crystal  case  functional  remark  result
pristine tungsten (110) substrate  surface W atom (bonded to 10 W, and to As of the adsorbate; 0.1 Å above the adsorbate-free surface's top heavy atom) beside reacted AsH3 (split into As (on W) and 3 × H (on W)), θ = 0.88 nm⁻²  RPBE ΔSCF on r2SCAN+rVV10 geometries  its lab check passed, but had no case like this; other products may be lower  W 4f7/2 core-level binding energy (CLBE, Fermi-level reference, aligned to one measured peak) 31.25 eV; ΔEB(W 4f7/2) relative to the substrate line -0.14 eV
freestanding (010)-oriented monoclinic HfO2 (P21/c) thin film with a thickness of 6 cation layers  peroxide-type oxygen adsorption on both sides, 2 O per side per 26 Å² cell  one-shot HSE06 on r2SCAN+rVV10 orbitals and geometries  not checked against measurements; the k-mesh can miss a band edge  two-surface average ionization energy (IE) 8.66 eV; mean electron affinity of the two faces 3.19 eV; calculated band gap (counting any surface states) 5.47 eV